Simulation summary

Q: What does derived from AMSET without the carriers' screening of phonons (r2SCAN's bands fitted to HSE06's, with spin-orbit coupling), and from the phonons' Boltzmann equation (r2SCAN) give for Zn2GeS4 (I-4, No. 82) (temperature: 300)?
A: The peak n-type ZT at room temperature with the calculated lattice thermal conductivity is 0.0068.

Q: What does derived from AMSET without the carriers' screening of phonons (r2SCAN's bands fitted to HSE06's, with spin-orbit coupling), and from the phonons' Boltzmann equation (r2SCAN+rVV10) give for chalcopyrite CdSnP2 (I-42d)?
A: The peak n-type ZT at room temperature with the calculated lattice thermal conductivity is 0.0121.

Q: What does derived from AMSET without the carriers' screening of phonons (r2SCAN's bands fitted to HSE06's, with spin-orbit coupling), and from the phonons' Boltzmann equation (r2SCAN) give for chalcopyrite zinc silicon arsenide (I-42d, No. 122)?
A: The peak n-type ZT at room temperature with the calculated lattice thermal conductivity is 0.0457.